DFT results

Task: estimate the r2SCAN result for Ti2Ni3Be in #194.
Answer: magnetic moment per atom 0.27 μ_B/atom

Q: What does r2SCAN give for Pr4FeSn8 in Pmm2 (remark: 4f moments left out)?
A: The magnetic moment per atom is 0.00 μ_B/atom.

Task: estimate the r2SCAN result for ScMn6GaGe5 in P-6m2.
Answer: magnetic moment per atom 0.00 μ_B/atom

Task: estimate the r2SCAN result for TiMnFe4 in #216.
Answer: magnetic moment per atom 1.89 μ_B/atom

Q: What does r2SCAN give for Ba2NiWO6 in #225?
A: The magnetic moment per atom is 0.00 μ_B/atom.

Q: What does r2SCAN+U+rVV10 give for V6O5F19 in Cm?
A: The magnetic moment per atom is 0.00 μ_B/atom.

Q: What does r2SCAN give for La6TcO12 in R-3 (remark: the magnetic order is undecided)?
A: The magnetic moment per atom is 0.05 μ_B/atom.

Q: What does r2SCAN give for LaOsSi2 in #11?
A: The magnetic moment per atom is 0.00 μ_B/atom.

Task: estimate the r2SCAN result for La2CoH6 in Fm-3m.
Answer: magnetic moment per atom 0.00 μ_B/atom

Q: What does r2SCAN give for Ce3OsSi in #69 (remark: the magnetic order is undecided)?
A: The magnetic moment per atom is 0.47 μ_B/atom.

Q: What does r2SCAN give for CaRh6Ge3Sb in P-6m2?
A: The magnetic moment per atom is 0.00 μ_B/atom.

Q: What does r2SCAN give for FeAlSi2 in Cmce?
A: The magnetic moment per atom is 0.00 μ_B/atom.